Crystal	Case	Theory	Remark	Anharmonic wavenumber estimated from a Morse potential [cm-1]
amorphous Si3N4 with 4.3 NH2/nm² and 4.3 NH/nm²	band of the antisymmetric N-H stretch of weakly hydrogen-bonded NH2 bonded to Hf and Si (one mode per cell) at the reacting site after the step N-H* + HfCl4 → N-HfCl3* + HCl, in-plane cell area of 1.2 nm²	r²SCAN+rVV10	such values missed their lab check in r2SCAN+rVV10; one small patch, and a learned potential made the glass; the product may have lower forms; rough for a hydrogen-bonded group	3373
SiO2(101) (α-cristobalite, 4.9 single silanols/nm²)	band of the O-H stretch of weakly hydrogen-bonded OH bonded to Si (one mode per cell) at the reacting site before the step O-SiMe3* + ZnEt2 → O-ZnEt* + SiMe3Et (earlier: SiMe3(NMe2) binds at O-H and loses NMe2 as HNMe2), in-plane cell area of 1.6 nm²	r²SCAN+rVV10	such values missed their lab check in r2SCAN+rVV10; rough for a hydrogen-bonded group	3565